{"compound": "CdZn6S7", "space_group": "R3m, No. 160", "system": "sheared by +3.6% between the [11-20] and [0001] axes", "method": "DFT-r2SCAN", "energy relative to the unstrained cell [meV/atom]": 2.174, "shear stress [GPa]": 0.951}
{"compound": "InAlCl6", "space_group": "C2", "system": "+1% biaxial strain in the (001) plane", "method": "r²SCAN+D3(BJ)", "volume [Å³ per atom]": 24.9}
{"compound": "Fr2CdH4", "space_group": "I4/mmm, No. 139", "system": "with the lattice vectors of Fr2MgH4", "method": "DFT-PBEsol", "lowest optical phonon at the zone centre (negative if imaginary) [cm⁻¹]": 48.74, "mean electronic relative permittivity": 5.432, "long-wavelength refractive index (mean over directions)": 2.331, "birefringence (extraordinary less ordinary index)": -0.234}
{"compound": "Re3Si4", "space_group": "I4/mmm", "system": "at 4 GPa", "method": "AM05", "calculated band gap [eV]": 0.00}
{"compound": "Y3Sb2Te", "space_group": "P-3m1", "method": "DFT-r2SCAN", "lattice constant a [Å]": 4.386, "lattice constant c [Å]": 10.73, "density [g/cm³]": 5.924, "mean distance to the nearest neighbour [Å]": 3.070}
{"compound": "NaCd2InSe2S2", "space_group": "Fmm2, No. 42", "method": "DFT-r2SCAN", "lowest optical phonon at the zone centre (negative if imaginary) [cm⁻¹]": 52.71, "mean electronic relative permittivity": 5.240, "long-wavelength refractive index (mean over directions)": 2.289}
{"compound": "Ca2Ir3Si", "space_group": "R-3m, No. 166", "method": "PET-MAD-S 1.6 (machine-learned potential)", "bulk modulus [GPa]": 156}
{"compound": "KNaZn2P2", "space_group": "P-3m1, No. 164", "method": "r²SCAN+D3(BJ)", "calculated band gap [eV]": 1.51}
{"compound": "ZrSi3C4", "space_group": "P-4m2, No. 115", "method": "PET-MAD-S 1.6 (machine-learned potential)", "volume [Å³ per atom]": 11.7}
{"compound": "Cu2Pb3GeAs6", "space_group": "P1, No. 1", "method": "MACE-MPA-0 (machine-learned potential)", "shear modulus (Hill average) [GPa]": 12.90, "Young's modulus (Hill average) [GPa]": 35.61, "highest zone-centre vibration of the computed cell [cm⁻¹]": 230.5, "energy of mixing from CuGe2As3 and CuPb2As3 in the Cc structure [meV/atom]": 9.565, "Poisson's ratio (Hill average)": 0.380, "longitudinal speed of sound in a polycrystal [km/s]": 3.185}
{"compound": "KTlInTaSe4", "space_group": "I222, No. 23", "method": "DFT-r2SCAN", "calculated band gap [eV]": 2.04}
{"compound": "NiCu2", "space_group": "C2/m, No. 12", "system": "with the lattice vectors of PtCu2", "method": "DFT-PBEsol", "remark": "doubtful: the average over energy may be far from the value at the Fermi level itself, and can even change the other way", "density of states within about 0.2 eV of the Fermi level [states/eV per atom]": 0.933}
{"compound": "Na4Ca4AsP3", "space_group": "P-43m, No. 215", "method": "DFT-HSE06", "remark": "doubtful: it includes the strain energy of another functional's geometry", "energy of mixing from NaCaP and NaCaAs in the F-43m structure [meV/atom]": 1.615}
{"compound": "In2PbI3Cl3", "space_group": "P1, No. 1", "method": "DFT-PBEsol", "density [g/cm³]": 4.920, "mean distance to the nearest neighbour [Å]": 2.753, "lattice constant a [Å]": 7.125, "lattice constant b [Å]": 7.402, "lattice constant c [Å]": 7.695, "mean distance from I to its nearest neighbour [Å]": 2.896}
{"compound": "full-Heusler Co2MnGa", "system": "biaxial ε∥ = +2%, (111) plane", "experiment": "unstrained Co2MnGa (cubic Heusler, Fm-3m): saturation moment per atom = 1.01 μB", "method": "vdW-DF-cx", "magnetic moment [μB per atom]": 1.03}
{"compound": "HgZn3SeS3", "space_group": "Pmm2, No. 25", "method": "Stillinger-Weber (force field)", "elastic Debye temperature [K]": 268.2}